With r2SCAN meta-GGA, we obtain for hexagonal HfPtAl [P-62m] a magnetization M of 0.00 μB/atom.
Calculations on triclinic V7O13 [P1] with r2SCAN+U yield a magnetization M of 0.45 μB/atom.